Calculated properties

When Se-substituted polar orthorhombic HfO₂ (Pca2_1) with Se on 3.12% of the anion sites (0 GPa, relaxed Hf₃₂O₆₂Se₂ supercell, single domain, 1-axis on the long axis, 3-axis on the polarization vector as defined from cubic fluorite) is calculated with hybrid DFT (HSE06) (remark: not checked against measurements), the piezoelectric stress constant e33 is -1.40 C m⁻², the piezoelectric stress constant e31 is -1.63 C m⁻², the piezoelectric stress constant e32 is -1.74 C m⁻², the piezoelectric stress constant e15 is -0.29 C m⁻² and the piezoelectric stress constant e24 is 0.55 C m⁻².
When polar orthorhombic (Pca21) ZrO2 with Pr on 12.5% of the cation sites and compensating vacancies on 3.12% of the O sites (stress-free, one quasi-random Zr28Pr4O62 cell, single domain, axis 1 the long one and 3 along the polarization as counted from fluorite) is calculated with DFT (r2SCAN) (remark: not checked against measurements; the polar phase is strongly distorted), the piezoelectric stress constant e33 is -0.18 C m⁻², the piezoelectric stress constant e31 is -0.35 C m⁻², the piezoelectric stress constant e32 is -0.67 C m⁻², the piezoelectric stress constant e15 is 0.13 C m⁻² and the piezoelectric stress constant e24 is 0.80 C m⁻².